optB88-vdW run on HfTa₃Rh₄ in Cm, #8 (remark: doubtful: it includes the strain energy of another functional's geometry) finished: energy of mixing from TaRh and HfRh in the P21/m structure = 33.86 meV/atom